Relaxed structures from a DFT study of Al(hfac) adsorbed on Al/Cu-terminated θ-CuAl2(101)

They can include metastable forms and reference structures, such as a clean host or a free molecule. Learned potentials proposed many of the starting structures, and made any amorphous part.

A slab (Al65C5Cu32F6HO2), relaxed in rev-vdW-DF2 with the first 40 atoms held:
111
Lattice="14.366 0 0 -5.9777 13.0633 0 0 0 25" pbc="T T F"
Al 4.841 0.175 6
Al 9.481 1.808 6
Al -0.245 3.441 6
Al 4.395 5.074 6
Al 9.035 6.707 6
Al -0.691 8.339 6
Al 3.949 9.972 6
Al 8.589 11.605 6
Cu 0.677 1.055 6.348
Cu 5.317 2.688 6.348
Cu 9.958 4.321 6.348
Cu 0.232 5.954 6.348
Cu 4.872 7.587 6.348
Cu 9.512 9.22 6.348
Cu -0.214 10.852 6.348
Cu 4.426 12.485 6.348
Al 12.49 0.901 6.696
Al 2.764 2.534 6.696
Al 7.404 4.167 6.696
Al -2.322 5.8 6.696
Al 2.318 7.433 6.696
Al 6.958 9.066 6.696
Al -2.768 10.699 6.696
Al 1.872 12.332 6.696
Al 7.045 1.556 7.896
Al 11.685 3.189 7.896
Al 1.959 4.822 7.896
Al 6.599 6.455 7.896
Al -3.127 8.088 7.896
Al 1.513 9.721 7.896
Al 6.153 11.353 7.896
Al -3.573 12.986 7.896
Cu 4.492 1.402 8.244
Cu 9.132 3.035 8.244
Cu -0.594 4.668 8.244
Cu 4.046 6.301 8.244
Cu 8.686 7.934 8.244
Cu -1.04 9.567 8.244
Cu 3.6 11.2 8.244
Cu 8.24 12.833 8.244
Al 10.003 0.648 8.566
Al 0.296 2.288 8.594
Al 4.936 3.895 8.604
Al 9.609 5.553 8.588
Al -0.131 7.185 8.579
Al 4.502 8.798 8.594
Al 9.161 10.436 8.582
Al -0.553 12.075 8.602
Al 12.458 0.847 9.719
Al 7.372 4.151 9.694
Al 2.742 2.472 9.759
Al -2.326 5.764 9.762
Al 2.297 7.373 9.766
Al 6.951 9.018 9.761
Al -2.773 10.64 9.771
Al 1.852 12.291 9.851
Cu 3.189 4.985 10.145
Cu 7.834 6.638 10.129
Cu 2.743 9.881 10.136
Cu 7.405 11.511 10.129
Cu 3.656 0.094 10.152
Cu 8.274 1.737 10.188
Cu -1.472 3.38 10.194
Cu -1.894 8.253 10.152
Al 10.339 3.198 10.453
Al 0.643 4.78 10.511
Al 5.265 6.447 10.501
Al 9.923 8.056 10.504
Al 0.191 9.676 10.489
Al 4.864 11.256 10.504
Al -4.88 12.946 10.511
Al 5.77 1.518 10.569
Al 10.051 0.526 11.47
Al 0.256 2.198 11.636
Al 4.93 3.843 11.636
Al -0.616 12.008 11.641
Al 9.46 5.515 11.707
Al -0.208 7.1 11.652
Al 4.424 8.753 11.68
Al 9.085 10.374 11.659
Cu 12.076 1.947 12.012
Cu 2.368 3.596 12.03
Cu 6.954 5.285 11.99
Cu -2.747 6.881 12.032
Cu 1.901 8.479 12.033
Cu 6.563 10.131 12.035
Cu -3.162 11.769 12.031
Cu 7.52 0.366 12.209
Al 7.774 3.038 12.278
Al 2.326 6.098 12.348
Al 6.626 12.636 12.314
Al 2.783 1.21 12.362
Al 11.927 4.486 12.381
Al 6.962 7.75 12.357
Al -2.764 9.377 12.367
Al 1.818 10.939 12.354
O 8.721 2.512 13.788
Al 10.568 2.612 13.782
C 8.068 1.188 14.068
F 6.036 2.433 14.35
C 8.955 0.258 14.809
C 6.865 1.509 14.947
H 2.551 12.337 15.003
F 6.125 0.401 15.18
O 10.877 1.663 15.232
C 10.173 0.521 15.336
F 6.147 12.237 15.511
F 7.196 2.039 16.149
C 4.951 12.523 16.11
F 4.27 11.357 16.209
F 5.236 12.943 17.363

A slab (Al65C5Cu32F6HO2), relaxed in rev-vdW-DF2 with the first 40 atoms held:
111
Lattice="14.366 0 0 -5.9777 13.0633 0 0 0 25" pbc="T T F"
Al 4.841 0.175 6
Al 9.481 1.808 6
Al -0.245 3.441 6
Al 4.395 5.074 6
Al 9.035 6.707 6
Al -0.691 8.339 6
Al 3.949 9.972 6
Al 8.589 11.605 6
Cu 0.677 1.055 6.348
Cu 5.317 2.688 6.348
Cu 9.958 4.321 6.348
Cu 0.232 5.954 6.348
Cu 4.872 7.587 6.348
Cu 9.512 9.22 6.348
Cu -0.214 10.852 6.348
Cu 4.426 12.485 6.348
Al 12.49 0.901 6.696
Al 2.764 2.534 6.696
Al 7.404 4.167 6.696
Al -2.322 5.8 6.696
Al 2.318 7.433 6.696
Al 6.958 9.066 6.696
Al -2.768 10.699 6.696
Al 1.872 12.332 6.696
Al 7.045 1.556 7.896
Al 11.685 3.189 7.896
Al 1.959 4.822 7.896
Al 6.599 6.455 7.896
Al -3.127 8.088 7.896
Al 1.513 9.721 7.896
Al 6.153 11.353 7.896
Al -3.573 12.986 7.896
Cu 4.492 1.402 8.244
Cu 9.132 3.035 8.244
Cu -0.594 4.668 8.244
Cu 4.046 6.301 8.244
Cu 8.686 7.934 8.244
Cu -1.04 9.567 8.244
Cu 3.6 11.2 8.244
Cu 8.24 12.833 8.244
Al 10.058 0.636 8.597
Al 0.289 2.283 8.596
Al 4.958 3.916 8.582
Al 9.595 5.54 8.598
Al -0.129 7.182 8.587
Al 4.505 8.815 8.583
Al 9.143 10.435 8.594
Al -0.59 12.078 8.585
Al 2.738 2.5 9.747
Al -2.336 5.775 9.707
Al 2.283 7.394 9.736
Al 12.475 0.878 9.849
Al 7.389 4.117 9.76
Al 6.938 9.016 9.768
Al -2.781 10.662 9.759
Al 1.851 12.267 9.764
Cu 3.616 0.105 10.136
Cu 8.266 1.718 10.138
Cu 3.202 5.012 10.136
Cu 7.828 6.632 10.138
Cu 2.736 9.882 10.145
Cu 7.381 11.535 10.145
Cu -1.441 3.364 10.236
Cu -1.873 8.264 10.152
Al 5.718 1.51 10.506
Al 10.358 3.116 10.518
Al 0.672 4.748 10.48
Al 5.294 6.44 10.493
Al 9.903 8.116 10.48
Al 0.19 9.683 10.512
Al 4.817 11.285 10.472
Al -4.94 13.04 10.584
Al 9.93 0.529 11.621
Al 4.949 3.859 11.603
Al 9.487 5.522 11.647
Al -0.2 7.069 11.71
Al 4.418 8.733 11.673
Al 9.059 10.419 11.666
Al -0.674 12.008 11.656
Al 0.273 2.265 11.793
Cu 7.41 0.339 12.029
Cu 7.002 5.247 12.032
Cu -2.785 6.944 11.972
Cu 1.881 8.527 12.031
Cu 6.528 10.115 12.032
Cu -3.2 11.802 12.027
Cu 2.487 3.671 12.063
Cu 11.981 1.963 12.185
Al 2.879 1.254 12.319
Al 11.915 4.57 12.261
Al 2.559 6.21 12.298
Al -2.773 9.424 12.343
Al 6.39 12.566 12.324
Al 7.429 2.845 12.353
Al 6.98 7.743 12.359
Al 1.86 11.018 12.359
Al 0.693 4.612 13.447
O -0.105 2.943 13.537
C 12.884 2.665 13.938
C 12.221 3.892 14.496
F 13.676 0.51 14.662
H 11.183 3.754 14.808
O -0.231 5.327 14.817
C 12.973 1.62 15.044
C -1.488 4.994 15.012
F -2.033 7.293 15.324
F 11.742 1.211 15.434
F 10.771 5.835 15.785
C -2.259 6.049 15.804
F -0.757 2.09 16.153
F -1.854 6.032 17.096

A slab (Al65C5Cu32F6HO2), relaxed in rev-vdW-DF2 with the first 40 atoms held:
111
Lattice="14.366 0 0 -5.9777 13.0633 0 0 0 25" pbc="T T F"
Al 4.841 0.175 6
Al 9.481 1.808 6
Al -0.245 3.441 6
Al 4.395 5.074 6
Al 9.035 6.707 6
Al -0.691 8.339 6
Al 3.949 9.972 6
Al 8.589 11.605 6
Cu 0.677 1.055 6.348
Cu 5.317 2.688 6.348
Cu 9.958 4.321 6.348
Cu 0.232 5.954 6.348
Cu 4.872 7.587 6.348
Cu 9.512 9.22 6.348
Cu -0.214 10.852 6.348
Cu 4.426 12.485 6.348
Al 12.49 0.901 6.696
Al 2.764 2.534 6.696
Al 7.404 4.167 6.696
Al -2.322 5.8 6.696
Al 2.318 7.433 6.696
Al 6.958 9.066 6.696
Al -2.768 10.699 6.696
Al 1.872 12.332 6.696
Al 7.045 1.556 7.896
Al 11.685 3.189 7.896
Al 1.959 4.822 7.896
Al 6.599 6.455 7.896
Al -3.127 8.088 7.896
Al 1.513 9.721 7.896
Al 6.153 11.353 7.896
Al -3.573 12.986 7.896
Cu 4.492 1.402 8.244
Cu 9.132 3.035 8.244
Cu -0.594 4.668 8.244
Cu 4.046 6.301 8.244
Cu 8.686 7.934 8.244
Cu -1.04 9.567 8.244
Cu 3.6 11.2 8.244
Cu 8.24 12.833 8.244
Al 10.034 0.646 8.576
Al 0.332 2.27 8.625
Al 4.944 3.913 8.589
Al 9.595 5.549 8.586
Al -0.139 7.171 8.595
Al 4.475 8.81 8.588
Al 9.108 10.435 8.573
Al -0.595 12.088 8.6
Al 7.377 4.144 9.713
Al -2.802 10.63 9.676
Al 12.466 0.85 9.762
Al 2.779 2.505 9.767
Al -2.332 5.748 9.76
Al 2.29 7.402 9.773
Al 6.921 9.006 9.759
Al 1.844 12.286 9.775
Cu 8.281 1.736 10.135
Cu -1.442 3.361 10.145
Cu 3.193 5.016 10.143
Cu 7.824 6.626 10.142
Cu -1.896 8.264 10.144
Cu 7.359 11.518 10.141
Cu 3.651 0.106 10.243
Cu 2.697 9.913 10.162
Al 5.742 1.49 10.502
Al 10.374 3.17 10.504
Al 0.636 4.83 10.48
Al 5.269 6.435 10.511
Al 9.923 8.003 10.486
Al 4.82 11.312 10.503
Al -4.956 12.971 10.504
Al 0.086 9.829 10.576
Al 10.044 0.598 11.587
Al -0.217 7.142 11.65
Al 8.989 10.277 11.622
Al 0.225 2.268 11.716
Al 4.885 3.843 11.657
Al 9.502 5.459 11.677
Al 4.395 8.743 11.656
Cu -3.324 11.65 11.866
Cu 12.095 1.985 12.039
Cu 2.322 3.666 11.991
Cu 6.971 5.281 12.022
Cu -2.744 6.85 12.028
Cu 1.857 8.538 12.039
Cu 6.493 10.143 12.035
Cu 7.575 0.366 12.056
Al -0.816 12.194 12.069
Al 7.516 2.931 12.23
Al 2.68 1.252 12.327
Al -2.785 9.33 12.321
Al 12.065 4.479 12.355
Al 2.308 6.148 12.362
Al 6.955 7.769 12.361
Al 1.754 11.015 12.378
Al 6.539 12.648 12.358
O 4.855 0.149 13.783
Al 6.418 1.064 13.945
C 3.595 0.798 14.164
F -3.338 11.69 14.606
C 3.777 2.108 14.866
H 2.869 2.701 14.983
C -3.134 12.937 15.117
F 1.62 0.394 15.396
O 6.132 2.022 15.387
C 4.911 2.592 15.417
F 5.742 4.815 15.453
C 4.931 3.941 16.113
F 3.704 4.508 16.184
F -2.484 12.757 16.293
F 5.409 3.829 17.372

A slab (Al65C5Cu32F6HO2), relaxed in rev-vdW-DF2 with the first 40 atoms held:
111
Lattice="14.366 0 0 -5.9777 13.0633 0 0 0 25" pbc="T T F"
Al 4.841 0.175 6
Al 9.481 1.808 6
Al -0.245 3.441 6
Al 4.395 5.074 6
Al 9.035 6.707 6
Al -0.691 8.339 6
Al 3.949 9.972 6
Al 8.589 11.605 6
Cu 0.677 1.055 6.348
Cu 5.317 2.688 6.348
Cu 9.958 4.321 6.348
Cu 0.232 5.954 6.348
Cu 4.872 7.587 6.348
Cu 9.512 9.22 6.348
Cu -0.214 10.852 6.348
Cu 4.426 12.485 6.348
Al 12.49 0.901 6.696
Al 2.764 2.534 6.696
Al 7.404 4.167 6.696
Al -2.322 5.8 6.696
Al 2.318 7.433 6.696
Al 6.958 9.066 6.696
Al -2.768 10.699 6.696
Al 1.872 12.332 6.696
Al 7.045 1.556 7.896
Al 11.685 3.189 7.896
Al 1.959 4.822 7.896
Al 6.599 6.455 7.896
Al -3.127 8.088 7.896
Al 1.513 9.721 7.896
Al 6.153 11.353 7.896
Al -3.573 12.986 7.896
Cu 4.492 1.402 8.244
Cu 9.132 3.035 8.244
Cu -0.594 4.668 8.244
Cu 4.046 6.301 8.244
Cu 8.686 7.934 8.244
Cu -1.04 9.567 8.244
Cu 3.6 11.2 8.244
Cu 8.24 12.833 8.244
Al 10.016 0.65 8.584
Al 0.321 2.277 8.586
Al 4.948 3.916 8.579
Al 9.577 5.551 8.592
Al -0.16 7.17 8.575
Al 4.507 8.802 8.589
Al 9.137 10.448 8.591
Al -0.546 12.065 8.612
Al 12.456 0.876 9.71
Al 7.378 4.146 9.74
Al 2.284 7.347 9.724
Al 2.753 2.478 9.759
Al -2.349 5.749 9.765
Al 6.926 9.042 9.796
Al -2.787 10.645 9.758
Al 1.877 12.322 9.822
Cu 3.637 0.095 10.143
Cu -1.433 3.373 10.131
Cu 3.202 4.985 10.149
Cu 2.766 9.881 10.148
Cu 7.371 11.515 10.14
Cu 8.284 1.74 10.2
Cu 7.821 6.653 10.153
Cu -1.919 8.255 10.151
Al 5.753 1.513 10.543
Al 10.375 3.222 10.498
Al 0.647 4.773 10.499
Al 5.271 6.459 10.523
Al 9.898 8.07 10.517
Al 0.175 9.626 10.498
Al 4.855 11.352 10.455
Al -4.881 12.941 10.49
Al 10.124 0.663 11.524
Al 4.893 3.855 11.642
Al -0.233 7.065 11.645
Al -0.625 11.993 11.551
Al 0.263 2.207 11.658
Al 9.507 5.492 11.672
Al 4.423 8.756 11.688
Al 9.042 10.378 11.683
Cu 12.122 2.047 12.011
Cu 2.36 3.588 12.027
Cu 6.971 5.298 12.04
Cu -2.76 6.89 12.038
Cu 1.889 8.43 11.958
Cu -3.183 11.767 12.025
Cu 7.487 0.377 12.181
Cu 6.463 10.246 12.162
Al 1.895 10.931 12.224
Al 7.445 2.941 12.307
Al 7.007 7.808 12.341
Al 6.953 12.809 12.252
Al 2.806 1.206 12.36
Al 12.071 4.525 12.361
Al 2.302 6.075 12.358
Al -2.805 9.379 12.373
Al 4.785 11.481 13.425
O 2.932 11.424 13.68
C 2.223 12.706 14.014
F 0.361 11.246 14.446
C 9.057 0.628 14.711
O 5.149 12.467 14.855
H 8.551 1.55 15.001
C 1.101 12.29 14.965
C 10.339 0.458 15.111
F 6.226 0.249 15.192
F 12.225 1.892 15.341
C 11.049 1.525 15.922
F 10.307 2.648 16.071
F 1.548 11.853 16.164
F 11.352 1.065 17.16
